DFT results

formula & functional & remark & result \\
\hline
1L-BiBrTe/1L-In2Se3-tet & HSE06 with a spin-orbit shift & - & calculated band gap Eg of In₂Se₃-tet 1.504 eV; calculated band gap Eg of BiBrTe 1.226 eV \\
Bi2Te2S on Cu2WS4 & HSE06 with a spin-orbit shift & - & calculated band gap Eg of Cu₂WS₄ 2.485 eV; calculated band gap Eg of Bi₂Te₂S 0.576 eV \\
1L-ZrNCl/1L-PbI₂ & HSE06 with a spin-orbit shift & - & calculated band gap Eg of PbI₂ 2.450 eV; calculated band gap Eg of ZrNCl 2.881 eV \\
1L-WTeSe/1L-BiTeCl & HSE06 with a spin-orbit shift & unreliable, as it has next to no gap & calculated band gap Eg of BiTeCl 1.337 eV; calculated band gap Eg of WTeSe 1.493 eV \\
BiTeI on Cu2WS4 & HSE06 with a spin-orbit shift & - & calculated band gap Eg of Cu₂WS₄ 2.485 eV; calculated band gap Eg of BiTeI 0.974 eV \\
1L-BiITe/1L-WSi₂N₄ & HSE06 with a spin-orbit shift & - & calculated band gap Eg of WSi₂N₄ 2.730 eV; calculated band gap Eg of BiITe 0.974 eV \\
1L-MgAl₂S₄/1L-Bi₂Te₂S & HSE06 with a spin-orbit shift & - & calculated band gap Eg of Bi₂Te₂S 0.576 eV; calculated band gap Eg of MgAl₂S₄ 3.018 eV \\
1L-SnSe₂/1L-BiTeCl & HSE06 with a spin-orbit shift & - & calculated band gap Eg of BiTeCl 1.337 eV; calculated band gap Eg of SnSe₂ 1.452 eV \\